Calculated properties

r2SCAN+SOC run on MgLi2SnSe4 (space group I-4) finished: calculated band gap = 2.20 eV [expt.: MgLi2SnSe4 (orthorhombic): band gap 2.62 eV]
HSE03 run on Sn3In5AuAg3 (space group Cm) finished: calculated band gap = 0.00 eV
PBE0 run on C7H13ClN2O5 (space group P21/c), under +1.2% shear between [001] and [010] (remark: doubtful: the cell may not be fully relaxed) finished: calculated band gap = 6.93 eV
LAK run on FeB-type ZrGe finished: calculated band gap = 0.00 eV [expt.: band gap 0 eV (metallic, no gap)]